[DFT-r2SCAN] amorphous In-Ga-Zn oxide (In:Ga:Zn = 3:1:2), In atom (bonded to 6 O at 2.09 to 2.22 Å), defect-free, quenched sample 2 (remark: such values missed their lab check, which had only other elements; a learned potential made the glass): ¹¹⁵In C_Q = -143 MHz, asymmetry ηQ of the quadrupole coupling tensor = 0.35
[r2SCAN with semicore states] InGaZnO4 (amorphous), In atom (bonded to 6 O at 2.08 to 2.54 Å), no defects, quench #2 (remark: such values missed their lab check, which had only other elements; a learned potential made the glass; the sign means little, as η is near 1): ¹¹⁵In C_Q = -123 MHz
[LAK on r2SCAN geometries] amorphous multicomponent oxide with In, Ga and Zn cations in a mole ratio of 2:1:1, In atom (bonded to 4 O and 1 H; to 5 O without the defect; 2.31 Å from the defect) at an O vacancy holding one H (charge -1; as H on metal; the missing O was bonded to 2 In and 2 Zn; nearest metals Zn at 1.5 Å, Zn at 2.1 Å, In at 2.5 Å, In at 2.5 Å and In at 2.9 Å) (remark: such values missed their lab check, which had only other elements; a learned potential made the glass; it may ionize in a larger cell; metals trap two of the electrons, and in HSE06 such forms are almost never as stable as charge +1; includes a lasting rearrangement of the glass): ¹¹⁵In C_Q = -157 MHz
[LAK on r2SCAN geometries] amorphous In-Ga oxide (In:Ga = 3:1), In atom (bonded to 5 O; 3.93 Å from the defect) at an O vacancy holding two H (charge +2; as one H on metal and a hydroxyl; the missing O was bonded to 3 In; nearest metals In at 1.8 Å, In at 2.2 Å, In at 2.3 Å, In at 3.7 Å and In at 3.7 Å) (remark: such values missed their lab check, which had only other elements; a learned potential made the glass): ¹¹⁵In C_Q = 183 MHz
[DFT-r2SCAN] amorphous In2O3, In atom (bonded to 5 O; 2.82 Å from the defect) at interstitial H (charge -1; as a hydroxyl; nearest metals In at 2.6 Å, In at 2.7 Å, In at 2.8 Å, In at 2.9 Å and In at 3.0 Å) (remark: such values missed their lab check, which had only other elements; a learned potential made the glass; metals trap two of the electrons, and in HSE06 such forms are almost never as stable as charge +1; includes a lasting rearrangement of the glass): ¹¹⁵In C_Q = 210 MHz, asymmetry ηQ of the quadrupole coupling tensor = 0.38
[LAK on r2SCAN geometries] amorphous multicomponent oxide with In, Ga and Zn cations in a mole ratio of 10:1:1, In atom (bonded to 6 O; 3.66 Å from the defect) (the lower in coupling of 2 such) at an O vacancy holding two H (charge 0; as two H on metals; the missing O was bonded to 4 In; nearest metals In at 2.1 Å, In at 2.2 Å, In at 2.3 Å, In at 2.3 Å and In at 3.4 Å) (remark: such values missed their lab check, which had only other elements; a learned potential made the glass): ¹¹⁵In C_Q = -193 MHz
[HSE06 on r2SCAN geometries] amorphous In-Ga-Zn oxide (In:Ga:Zn = 5:1:3), In atom (bonded to 6 O at 2.11 to 2.32 Å), defect-free, quenched sample 3 (remark: such values missed their lab check, which had only other elements; a learned potential made the glass): ¹¹⁵In C_Q = -177 MHz
[r2SCAN with semicore states] amorphous In-Ga-Zn oxide (In:Ga:Zn = 4:1:1), In atom (bonded to 6 O at 2.07 to 2.38 Å), defect-free, quenched sample 4 (remark: such values missed their lab check, which had only other elements; a learned potential made the glass): ¹¹⁵In C_Q = 262 MHz